Simulation summary

At the rev-vdW-DF2 level, Ag_5 supported on CH3-passivated Si(111), every top-layer Si atom capped by a single CH3 (no reaction with the surface) (remark: the same calculation in r2SCAN+rVV10 missed its lab check; the program warned about an electronic state) shows an energy of the heaped or upright form less the flat-lying form of 0.12 eV.